Calculated properties

La2O2Te in P-3m1, no spin | r²SCAN | formation energy -3.19 eV per atom
V3Cr13 in Pm-3m | GGA-PBE | net magnetic moment 0.00 μB per atom
NbWC in R3m | r²SCAN | net magnetic moment 0.00 μB per atom
SiBr2Cl in C2/m | r²SCAN+D4 | density 2.84 g/cm³ | energy above competing phases 14 meV/atom
Cs3BiSe3 in P213 | HSEsol | formation energy -1.06 eV per atom
P2O2NH7 in P1 | r²SCAN+D4 | net magnetic moment 0.00 μB per atom
baddeleyite-type titanium dioxide | r²SCANh | net magnetic moment 0.00 μB per atom
FeNiSi2 in R3 | r²SCAN | formation energy -0.39 eV per atom